First-principles data

crystal & case & functional & remark & base-10 logarithm of the first-order rate constant in s⁻¹ for reaction of the adsorbed reactant at 25 °C & base-10 logarithm of the first-order rate constant in s⁻¹ for reaction of the adsorbed reactant at 250 °C & base-10 logarithm of the first-order rate constant in s⁻¹ for reaction of the adsorbed reactant at 600 °C \\
\hline
α-cristobalite SiO$_{2}$(101) surface with 4.9 single silanols/nm² & etch step (*O)3Si(SH) + HF(g) + H2O(g) → (*O)3SiF + H2O(g) + H2S(g) (HF replacing SH, with H2O as the proton's relay), in-plane cell area of 1.63 nm² & transition-state theory on RPBE//r2SCAN+rVV10 & r2SCAN+rVV10 missed its lab check on barriers & -11.6 & -1.6 & 3.7 \\